Computed values

crystal	space group	case	method	remark	surface energy γ [J/m^2]
RbCuCl3	I4/mmm	(100) surface, 13.6 Å film	r²SCAN	-	0.20
YNi4GaAl2	R-3m	(10-10) surface, 3.5-Å-thick slab	GGA-PBEsol	-	1.89
HfPdAs	P-62m	(10-10) surface, 17.2-Å-thick slab	rev-vdW-DF2	doubtful: it includes the strain energy of another functional's geometry	1.72
NaMoF6	Fm-3m	(001) surface, 8.4-Å-thick slab	SOGGA	doubtful: it includes the strain energy of another functional's geometry	0.08
LaSc2Rh9	C2/m	(100) surface, 4.2-Å-thick slab	r²SCAN	doubtful: it includes the strain energy of another functional's geometry	2.00
Mg3Hf2TiN6	C2/m	(100) surface, 13.2-Å-thick slab	GGA-PBEsol	-	1.21
LaZrNi2Ge2	P-3m1	(11-20) surface, 6.3-Å-thick slab	HISS	doubtful: it includes the strain energy of another functional's geometry	1.82
NaCdAs	F-43m	(110) surface, 13.8-Å-thick slab	GGA-PBEsol	-	0.39
barium zirconium oxide (BaZrO3)	R-3c	(10-10) surface, 3.4-Å-thick slab	PET-OMAD-S (machine-learned potential)	-	0.96
MgLa2	P4/mmm	(110) surface, 5.3-Å-thick slab	GGA-PBEsol	-	0.84
SrCo2GeP	I4mm	(100) surface, 3.8-Å-thick slab	r²SCAN	-	1.41
CaAu2GaAl	I-4m2	(100) surface, 8.3-Å-thick slab	GGA-PBEsol	-	1.07
Y4AuAl3	P4/mmm	(110) surface, 7.6-Å-thick slab	TM	doubtful: it includes the strain energy of another functional's geometry	1.36
B19 WIr	Pmma	(001) surface, 9.6 Å film	r²SCAN	-	2.69
NiAg2Zn5	I4/mmm	(100) surface, 8.0-Å-thick slab	HSE	doubtful: it includes the strain energy of another functional's geometry	1.00
YNiP2	I-4m2	(100) surface, 5.7-Å-thick slab	MACE-MPA-0 (machine-learned potential)	-	1.58
La3Pt2NiZnSn2	Amm2	(010) surface, 12.9-Å-thick slab	vdW-DF2	doubtful: it includes the strain energy of another functional's geometry	0.77
Cd4ZnSeTe4	R3m	(11-20) surface, 6.7 Å film	GGA-PBEsol	-	0.29
InAlBSb3	Cm	(010) surface, 6.2-Å-thick slab	GGA-PBEsol	-	0.58
NaTlO2	I41/amd	(001) surface, 9.4-Å-thick slab	MACE-MPA-0 (machine-learned potential)	-	0.79
Ca4Al2N	I41/amd	(110) surface, 6.8-Å-thick slab	PET-OMAD-S (machine-learned potential)	-	0.84
Y6Sb5Se	C2/m	(010) surface, 19.2 Å film	r2SCAN+SOC	doubtful: it includes the strain energy of another functional's geometry	1.16
Ni2AuSn4	R-3m	(10-11) surface, 7.2-Å-thick slab	PET-OMat-S (machine-learned potential)	-	0.67
Tl2ZnF4	I4/mmm	(100) surface, 6.2-Å-thick slab	GGA-PBEsol	-	0.33
YScO2	R-3m	(11-20) surface, 10.6-Å-thick slab	GGA-PBEsol	-	1.12
Ag2Cu3	P4/mmm	(100) surface, 6.9-Å-thick slab	MEAM (force field)	-	1.15
BaAgInP2	C2/m	(110) surface, 8.1-Å-thick slab	HSE	-	0.52
YSbS3	P21/m	(010) surface, 8.1-Å-thick slab	vdW-DF3-opt1	doubtful: it includes the strain energy of another functional's geometry	0.70
Ti3W3Al2	R32	(10-10) surface, 6.1-Å-thick slab	EAM (force field)	-	1.51
Mn2GaGe	I4mm	(100) surface, 6.8 Å film	GGA-PBEsol	doubtful	2.11
NbRu2Fe	P4/mmm	(110) surface, 4.4 Å film	mBEEF	doubtful: it includes the strain energy of another functional's geometry	2.21
Pd2Au3CuSn6	C2/m	(110) surface, 4.1 Å film	PET-OMat-S (machine-learned potential)	-	0.59